Simulation summary

Crystal	System	Theory	Remark	C_Q (e²qQ/h) of ¹¹⁵In [MHz]	Quadrupole asymmetry parameter η
amorphous InGaZnO4 of low density (5.24 g/cm³)	In atom (bonded to 4 O and 1 H; to 5 O without the defect; 1.83 Å from the defect) at an O vacancy holding one H (charge +1; as H on metal; the missing O was bonded to 2 In and 2 Zn; nearest metals Zn at 1.7 Å, In at 2.3 Å, Zn at 2.4 Å, In at 2.8 Å and Zn at 4.3 Å)	r²SCAN	such values missed their lab check, which had only other elements; a learned potential made the glass; includes a lasting rearrangement of the glass	-166	0.85